## CsAgCl3 (I4/mmm), V_Cl^0 center (5-fold site), 40-atom cell, from the pure elements
r2SCAN+SOC results
remark: doubtful
E_form: 0.80 eV

## Sc3Co2Pd (P4/mmm), Co_Pd^0 center, 24-atom cell, from the pure elements
DFT-PBEsol results
E_form: 1.28 eV

## Ag3As2O8 (P-1), neutral Ag vacancy (4-fold site), 26-atom cell, from the pure elements
r2SCAN+SOC results
remark: doubtful: it includes the strain energy of another functional's geometry
E_form: 2.29 eV

## ZrHgS2 (R-3m), neutral Hg-on-Zr antisite, 28-atom cell, from the pure elements
optB88-vdW results
remark: doubtful: it includes the strain energy of another functional's geometry
E_form: 5.21 eV